Calculated properties

Crystal & Space group & Case & Method & Remark & Result & experimental value \\
\hline
PbSi$_{5}$Ge$_{6}$ & C2, monoclinic & - & PET-OMAD-S (machine-learned potential) & - & volume 22.6 Å³ per atom & - \\
ferroelectric LiNbO3 & R3c & - & RPBE & doubtful: it includes the strain energy of another functional's geometry & energy relative to the R-3c structure -27.12 meV/atom & - \\
Co$_{2}$GdSi$_{2}$ & I4/mmm, tetragonal & uniaxial strain ε = +1.2% along [001] & MACE-MPA-0 (machine-learned potential) & - & volume 15.0 Å³ per atom & - \\
Ti$_{2}$WHf$_{2}$C$_{5}$ & R3m, rhombohedral & uniaxial ε_[1$\bar{1}$00] = +2.25%, ε$_{⊥}$ = 0 & MACE-MPA-0 (machine-learned potential) & - & energy relative to the unstrained cell 8.494 meV/atom; uniaxial stress, positive in tension 10.60 GPa & - \\
Ru$_{3}$YSi$_{2}$ & P6/mmm, hexagonal & (11$\bar{2}$0)-plane biaxial strain: -0.5% & MACE-MPA-0 (machine-learned potential) & - & energy relative to the unstrained cell 0.669 meV/atom; mean in-plane stress, positive in tension -1.322 GPa & - \\
V2STe3 & P-3m1 & on the lattice of Mo2STe3 & rev-vdW-DF2 & - & mean distance to the nearest neighbour 2.582 Å; mean distance from the V site to its 6 nearest neighbours 2.613 Å & - \\
SnPbO$_{2}$ & Pma2, orthorhombic & (001)-plane biaxial strain: +1% & rev-vdW-DF2 & - & volume 19.1 Å³ per atom & - \\
AlTa & Cmmm, orthorhombic & - & LDA & - & density of states within about 0.2 eV of the Fermi level 0.358 states/eV per atom; mean Fermi velocity 5.605 10⁵ m/s & - \\
rhombohedral aluminum carbide & - & (11$\bar{2}$0)-plane biaxial strain: +3% & GGA-PBE & - & energy relative to the unstrained cell 21.76 meV/atom; mean in-plane stress, positive in tension 9.602 GPa & - \\
ordered Sn$_{0.25}$Si$_{0.75}$O$_{2}$ & P3, trigonal & - & HSE06 & - & calculated band gap 5.40 eV & - \\
FeMn & Pm$\bar{3}$m, cubic & - & GGA-PBEsol & - & volume 10.7 Å³ per atom & - \\
K2BaSi4 & Ima2 & - & r2SCAN+D4 & - & volume 30.2 Å³ per atom & - \\
BP & R-3m & - & GFN1-xTB (tight binding) & - & shear modulus (Hill average) 125.2 GPa; Young's modulus (Hill average) 299.1 GPa; elastic constant C11 325.7 GPa; elastic constant C12 73.40 GPa; elastic constant C13 67.15 GPa; elastic constant C33 407.7 GPa & BP (F-43m): shear modulus = 136 GPa, Young's modulus = 324 GPa \\
ordered Si$_{0.5}$Sn$_{0.5}$ & P6$_{3}$mc, hexagonal & - & GGA-PBE & doubtful: the gap is so narrow that the bands may be crossed or inverted & calculated smallest direct gap 0.116 eV & - \\
HfZrSn2Se8 & - & sheet, +1.2% uniaxial strain along a shortest lattice vector & GGA-PBEsol & - & energy relative to the unstrained cell 1.169 meV/atom; uniaxial stress, positive in tension 0.755 N/m & - \\
CoRu$_{3}$ & Imm2, orthorhombic & - & PBE+rVV10L & - & net moment 0.17 μB per atom & - \\
Hf$_{2}$MoC$_{3}$ & P6$_{3}$mc, hexagonal & uniaxial ε_[11$\bar{2}$0] = +4.5%, ε$_{⊥}$ = 0 & GGA-PBEsol & - & density of states within about 0.4 eV of the Fermi level 0.664 states/eV per atom; energy relative to the unstrained cell 21.39 meV/atom; uniaxial stress, positive in tension 10.53 GPa & - \\
2H-silicon & - & (0001) plane strained biaxially by -2.25%, remaining dimensions unchanged & revPBE & - & energy relative to the unstrained cell 15.61 meV/atom; mean in-plane stress, positive in tension -5.572 GPa & - \\
ordered In$_{0.5}$Ga$_{0.5}$Se$_{0.75}$Te$_{0.25}$ & P3m1, trigonal & (0001) plane strained biaxially by -2.4%, remaining dimensions unchanged & PBE+D3(BJ) & - & energy relative to the unstrained cell 10.44 meV/atom; mean in-plane stress, positive in tension -2.458 GPa & - \\
LiAsO3 & R3m & - & rVV10 & - & hole mass (harmonic mean over directions) 1.898 m_e & - \\
L10 PdZn & P4/mmm & -0.8% uniaxial strain along [001] & rVV10 & - & density of states within about 0.2 eV of the Fermi level 0.228 states/eV per atom; mean Fermi velocity 10.85 10⁵ m/s; energy relative to the unstrained cell 0.178 meV/atom; uniaxial stress, positive in tension -0.515 GPa & - \\
ordered SnGe$_{0.5}$Si$_{1.5}$N$_{4}$ & Pm, monoclinic & uniaxial ε_[001] = +2.4%, ε$_{⊥}$ = 0 & HSE06@PBE & - & calculated band gap 3.14 eV & - \\
VSn2S2Se4 & Cm & +0.75% biaxial strain in the (001) plane & PBE+D3(BJ) & - & net moment 0.12 μB per atom & - \\
Ga$_{2}$NiTa & I4/mmm, tetragonal & lattice fixed to that of TaNiAl$_{2}$ & rev-vdW-DF2 & - & net moment 0.00 μB per atom & - \\